{"formula": "yttrium-doped tetragonal Hf0.5Zr0.5O2 (space group P42/nmc) with Y on 12.5% of its cation sites and compensating vacancies on 3.12% of its O sites", "case": "epitaxially strained to the (111) plane of the polar phase at +2% biaxial strain, in its own lowest-energy orientation, single Hf14Zr14Y4O62 SQS", "xc": "r2SCAN+rVV10", "remark": "the tetragonal cell is distorted, and is tetragonal only on average", "volume per cation site [Å³]": 34.36, "mean of the two in-plane normal stresses (positive in tension) [GPa]": 4.2}
{"formula": "amorphous indium gallium zinc oxide with an atomic ratio of In:Ga:Zn = 2:1:3", "case": "O atom (bonded to 2 In and 1 Zn; 1.88 Å from the defect) at interstitial H (charge +1; as a hydroxyl; nearest metals In at 2.3 Å, Zn at 2.5 Å, In at 2.6 Å, Zn at 3.0 Å and In at 3.1 Å)", "xc": "DFT-r2SCAN", "remark": "not checked against measurements; a learned potential made the glass; without the cell's charged background, about 0.2 eV higher per unit of positive charge; with the core hole its sign may differ", "O 1s BE shift (initial state only) vs. mean O BE of the defect-free film [eV]": -0.92, "initial-state O 1s core-level shift (CLS) from the same atom's binding energy in the pristine structure [eV]": 0.25}
{"formula": "gaseous SnCl3(NH2)", "xc": "PBE0-D3(BJ)", "molecular dipole [D]": 2.46, "E(HOMO) [eV]": -8.63, "calculated HOMO–LUMO gap [eV]": 6.19, "E_ZPVE [kJ mol⁻¹]": 76.0, "S° at T = 298 K [J/(mol K)]": 393, "ω of the strongest IR band (harmonic) [cm⁻¹]": 560}
{"formula": "amorphous ternary oxide containing indium and gallium in a mole ratio of 1 to 1", "case": "O atom (neighbours Ga at 1.85 Å (which has 5 O), In at 2.02 Å (6 O), In at 2.22 Å (6 O)), no defects, quench #2, broadening = 1 eV, energy calibrated to expt. ZnO peak", "xc": "LAK with a full core hole on r2SCAN geometries", "remark": "such values missed their lab check; a learned potential made the glass", "oxygen K-edge XAS onset (0.25 Mb cross-section threshold) [eV]": 531.45, "center of mass of the O K-edge XAS spectrum between 528 and 548 eV [eV]": 538.70, "O K-edge XAS peak position (1st of 5 peaks) [eV]": 532.8, "energy of the 2nd of 5 peaks in the O K-edge XANES [eV]": 534.6, "position of the 3rd of 5 oxygen K-edge X-ray absorption peaks [eV]": 538.7, "photon energy of the 4th of 5 absorption maxima at the oxygen K edge [eV]": 541.5}
{"formula": "bare Rh(111)", "case": "surface Rh atom (bonded to 9 Rh, and to N of the adsorbate; 0.1 Å above the adsorbate-free surface's top heavy atom) beside intact adsorbed NH3, coverage 1.01 per nm²", "xc": "RPBE ΔSCF on r2SCAN+rVV10 geometries", "binding energy E_b of the rhodium 3d5/2 level with respect to the Fermi energy after calibration to one experimental line [eV]": 307.14, "E_B(Rh 3d5/2) − E_B(substrate Rh 3d5/2) [eV]": -0.08}
{"formula": "W", "sg": "Im-3m", "case": "Pd on W's site", "xc": "RPBE", "remark": "the same calculation in PBEsol missed its lab check", "V_rel [Å³]": -0.3, "slope of the defect formation energy versus biaxial strain in the (110) plane (tensile positive) [meV/%]": 6, "∂E_form/∂ε for [100] uniaxial loading with free lateral relaxation, tensile strain positive [meV/%]": 2}
{"formula": "clean Si(100)-p(2×2) with buckled dimers", "case": "gain peak (mostly the symmetric C-H stretch of CH3 bonded to N) in the infrared difference spectrum (after less before, reacting groups only, field normal to the surface, 20 cm-1 line width) of the step SiMe3(NMe2) → SiMe3* + NMe2*, lateral cell size 1.2 nm²", "xc": "r2SCAN+rVV10", "remark": "not checked against measurements; this method's intensities are noisy on Si and Ge, and weak ones by twofold or more; the product may have lower forms", "IR intensity gain per cell, expressed as a single line of equal peak height [km/mol]": 24}
{"formula": "low-density amorphous structure of InGaZnO4 at 5.24 grams per cubic centimetre", "case": "O atom (bonded to 1 In, 1 Ga and 2 Zn; to 2 In and 2 Zn without the defect; 2.44 Å from the defect) at an O vacancy holding two H (charge +2; as one H on metal and a hydroxyl; the missing O was bonded to 2 Ga and 1 Zn; nearest metals Ga at 1.9 Å, Ga at 1.9 Å, Zn at 2.6 Å, In at 3.6 Å and Ga at 3.8 Å)", "xc": "DFT-r2SCAN", "remark": "not checked against measurements; a learned potential made the glass; without the cell's charged background, about 0.2 eV higher per unit of positive charge; with the core hole its sign may differ", "O 1s BE shift (initial state only) vs. mean O BE of the defect-free film [eV]": 0.23, "initial-state O 1s core-level shift (CLS) from the same atom's binding energy in the pristine structure [eV]": 0.60}
{"formula": "boron nitride", "sg": "F-43m", "case": "P_i defect, defect charge of +1", "xc": "DFT-PBEsol", "P-N bond length (2 nearest N atoms) [Å]": 1.68, "longitudinal force constant Φ_L(P–N) for the 2 N atoms nearest to P [eV/Å²]": 18.5, "3rd shortest P–N interatomic distance [Å]": 1.75, "k_stretch(P–N) for the 3rd nearest N [eV/Å²]": 11.8, "P–N distance (4th nearest N atom) [Å]": 1.87, "bond-stretching force constant k between P and its 4th closest N atom [eV/Å²]": 2.1}
{"formula": "gas-phase ion-pair formation e⁻ + GeMe2(OMe)2 → GeMe2(OMe)⁺ + OCH3⁻ + e⁻", "xc": "B2GP-PLYP-D3(BJ)//ωB97X-D3(BJ)", "remark": "not checked against measurements", "thermochemical threshold at 0 K [eV]": 8.86}
{"formula": "AlN (wurtzite), Lu content 8.33% of cation sites", "case": "Al44Lu4N48 SQS (one configuration), (0001) film strained biaxially by +2%, homogeneous +P to -P or reverse switching through the layered hexagonal structure", "xc": "r2SCAN+rVV10", "remark": "this method missed its lab check; real films switch at far lower fields", "forward intrinsic coercive field (maximum-slope estimate from the switching path) [MV/cm]": 26.8, "intrinsic coercive field from the maximum slope of the switching path, backward [MV/cm]": 26.8}
{"formula": "ordered Hf0.5Zr0.5O2", "sg": "Pc", "case": "Y_Hf defect, M_tot = 2 μ_B at q = +1, M_tot = 1 μ_B at q = 0, metastable state at q = 0", "xc": "DFT-r2SCAN", "remark": "the same atoms are lower as another defect; one charge would lose its carrier to a band; from an extrapolated curve; such values missed their lab check", "Franck–Condon relaxation energy in charge state +1 after a vertical transition from charge state 0 [eV]": 0.60, "electron–phonon coupling strength (Huang–Rhys factor) in charge state +1, from the geometry of charge state 0": 17}